Calculated properties

orthorhombic Mn5Cr (Cmmm) was studied in SevenNet-0 (machine-learned potential) (remark: without LO-TO splitting), where its ω_max(Γ) equals 255 cm⁻¹.

Within HSE12s, hexagonal Ti2PSb (P6_3/mmc) is found to have a cell volume per atom of 17.5 Å3/atom.

monoclinic Ag2AuGaF6 (C2/m) was studied in r2SCAN, where its cell volume per atom equals 14.0 Å3/atom.

Within PBEsol, cubic TiOsFeAl (F-43m) is found to have a Debye temperature derived from elastic moduli of 458.6 K.